PBEsol+DMFT gives TiTaW4 (space group No. 65) a largest screened d-shell local moment in the paramagnetic phase of 0.078 Bohr magnetons, a maximum instantaneous local moment of a d shell of 1.585 Bohr magnetons and a quasiparticle mass enhancement 1/Z of 1.027.
PBEsol predicts that MgCN2 (magnesium carbodiimide) (space group No. 62) (remark: without LO-TO splitting) has a highest-frequency Γ mode without LO–TO splitting of 2137 cm⁻¹.
DD-r2SCANH gives BiAlO3 (space group R-3) (on the lattice of BiGaO3) a theoretical minimum direct band gap of 5.414 eV.
PBEsol gives In2BiSbSe4 (space group P2/m) (-1.6% biaxial strain in the (001) plane) a strain energy of 2.854 meV/atom and a mean biaxial stress (tension positive) of -1.077 GPa.
r2SCAN gives ordered AlP0.2As0.6Sb0.2 (space group No. 160) a ρ of 3.602 g/cm^3, a mean NN distance of 2.454 angstrom, a unit cell dimension a of 4.055 angstrom, a unit-cell parameter c of 49.77 angstrom and a ⟨dNN⟩ (Al site, 4-fold coordination) of 2.487 angstrom.
rVV10 gives ScAs3Se4Te2 (space group Cm) a ΔHf of -0.4 eV/atom.
HSE06 predicts that MoZn2Al (space group P4/mmm) (+4.5% shear strain between [100] and [001]) has a lowest optical phonon frequency at Γ (imaginary shown as negative) of 166.0 cm⁻¹.
r2SCAN gives SiN (silicon mononitride) (space group No. 58) a total (electronic + ionic) dielectric constant of 8.
PBEsol predicts that Sc3VRu4 (space group P4/mmm) has an intrinsic resistivity at 300 K of 8 uOhm cm.
HSE03 gives ZrWGe (space group No. 189) (in the TiWGe lattice) a theoretical band-gap energy of 0.0 eV.
HSE06 predicts that ScCu2Sn3 (space group No. 191) (in the ScCu2Al3 lattice) has a lowest optical phonon frequency at Γ (imaginary shown as negative) of -132.7 cm⁻¹.
HSEsol gives TaVSn2 (space group Imm2) a density of states N(E) averaged over approximately EF ± 0.4 eV of 0.440 states/eV per atom and an E_mix (ref. VSn and TaSn, both P6/mmm) of 22.08 meV/atom.
In the lab, TaGe2 (C40, P6222) at ambient pressure shows a band gap of 0 eV (a metal, no gap). rVV10 gives TaGe2 (tantalum digermanide) (space group No. 180) (at 10 GPa) a theoretical band-gap energy of 0.0 eV.
PBEsol+D3 predicts that Ba2Al4Si3As (space group P-4m2) has a density of states N(E) averaged over approximately EF ± 0.2 eV of 0.328 states/eV per atom.
LDA predicts that Sc2ZrIn (space group P4/mmm) has an average volume per atom of 21 Å³/atom.
HSE06 predicts that W2P3 (space group No. 187) has an average volume per atom of 15 Å³/atom.